{"formula": "CO adsorbed on GaN(10-10) with one OH on each top Ga and one H on each top N", "case": "1.01 intact molecules per nm²", "xc": "r2SCAN+rVV10", "remark": "at best metastable, as a reacted form is lower in r2SCAN+rVV10", "shortest nonbonded distance from adsorbate C to surface H [Å]": 2.62, "largest change in C-O bond length on adsorption [Å]": 0.000}